First-principles data

formula & space group & functional & remark & result & experimental value \\
\hline
triclinic C10H10Br4I2N2O2U & P-1, no. 2 & r2SCAN+rVV10 & - & energy separation between the two highest valence bands 0.00 eV & - \\
orthorhombic strontium aluminum tin silicide (Sr3Al2SnSi) & Imm2, no. 44 & DFT (r2SCAN) & - & enthalpy of formation -0.54 eV atom⁻¹ & - \\
D8m pentatungsten trisilicide & - & DFT (r2SCAN) & - & enthalpy of formation -0.16 eV atom⁻¹ & formation enthalpy -195 kJ/mol (tetragonal, 298 K) \\
tetragonal NiRhPt6 intermetallic & P4/mmm, no. 123 & DFT (r2SCAN) & - & real part of the relative permittivity at 633 nm -21; Im(ε) at 633 nm 29 & - \\
rhombohedral Ba2Pt2Al intermetallic & R-3m, no. 166 & r2SCAN+rVV10 & - & Vzz at the Ba nucleus -4.67 ×10²¹ V/m²; electric field gradient asymmetry η at the barium nucleus 0.00; absolute value of the nuclear quadrupole coupling constant of barium 26.6 MHz; highest pure quadrupole resonance frequency of barium 13.3 MHz; Vzz at the Al nucleus 2.76 ×10²¹ V/m²; electric field gradient asymmetry η at the aluminum nucleus 0.00 & - \\
monoclinic KNiFeP2O8 & P21/c, no. 14 & hybrid DFT (HSE06) & - & calculated minimum direct energy gap 3.67 eV & - \\
PdAu8Sn2 & Immm & DFT (r2SCAN) & - & atomic volume 19.1 Å³ per atom & - \\
trigonal Rb3HoB2O6 & P-3m1, no. 164 & DFT (r2SCAN) & 4f levels left out & E above hull 0.0 meV/atom; D_calc 4.68 g/cm3 & - \\